Calculated properties

DFT-HSE06 predicts that calcite-type InBO3 (R-3c) has a theoretical band gap of 4.70 eV. Experiment gives it a band gap of 5.3 eV (calcite type, powder).